Calculated properties

Task: estimate the r²SCAN+rVV10 result for CsInS2 (C2/c).
Answer: volume 33.4 Å³ per atom